Simulation summary

* InGaZnO4 in the amorphous state, In atom (bonded to 4 O and 1 H; to 5 O without the defect; 2.26 Å from the defect) at an O vacancy holding one H (charge -1; as H on metal; the missing O was bonded to 2 In, 1 Ga and 1 Zn; nearest metals Zn at 1.6 Å, Ga at 2.2 Å, In at 2.4 Å, Ga at 3.1 Å and In at 3.3 Å): r²SCAN (remark: not checked against measurements; a learned potential made the glass; metals trap two of the electrons, and in HSE06 such forms are almost never as stable as charge +1; without the cell's charged background, about 0.2 eV higher per unit of positive charge; with the core hole its sign may differ) initial-state ΔBE(In 1s) vs. the In mean in the defect-free film 0.46 eV, In 1s BE shift (initial state only, same atom, defective minus pristine) 0.87 eV